DFT results

formula & system & method & remark & indium-115 quadrupolar coupling C_Q [MHz] & EFG tensor asymmetry \\
\hline
InGaZnO$_{4}$ (amorphous) & In atom (bonded to 5 O; 3.48 Å from the defect) at interstitial H (charge -1; as H on metal; nearest metals Zn at 1.6 Å, Zn at 1.7 Å, Ga at 2.5 Å, Ga at 2.8 Å and In at 3.5 Å) & DFT-r2SCAN & such values missed their lab check, which had only other elements; a learned potential made the glass; usually not the lowest form at this charge; includes a lasting rearrangement of the glass & 323 & 0.62 \\